DFT results

With HSE06 on r²SCAN geometries, we obtain for an O atom (bonded to 2 In and 2 Zn; 3.37 Å from the defect) at an O vacancy (charge +2; the missing O was bonded to 2 In, 1 Ga and 1 Zn; nearest metals In at 2.3 Å, In at 2.3 Å, Zn at 2.5 Å, Ga at 2.9 Å and Ga at 3.2 Å) in am-InGaZnO4 (remark: such values missed their lab check; a learned potential made the glass) a NQCC C_Q for ¹⁷O of 3.46 MHz.